SiH3N(CH3)2 adsorbed on Si-terminated MnP-type RhSi(011) (axes b < a < c) precovered with 12.6 Si per nm², 1.58 nm² cell | rev-vdW-DF2 (remark: the search may have missed a lower arrangement of the layer) | net Bader charge of the adsorbate -0.06 e | Δφ on adsorption -0.77 eV | largest harmonic frequency of the adsorbed species 3011 cm-1
SiMe3(NMe2) adsorbed on bare tetragonal SrTiO3(001), TiO2-ended, molecular adsorption, coverage 0.83 nm⁻² | r²SCAN+rVV10 (remark: the real surface's reconstruction is left out; at best metastable, as a reacted form is lower in r2SCAN+rVV10) | net Bader charge of the adsorbate 0.07 e | adsorption-induced vacuum level shift -0.60 eV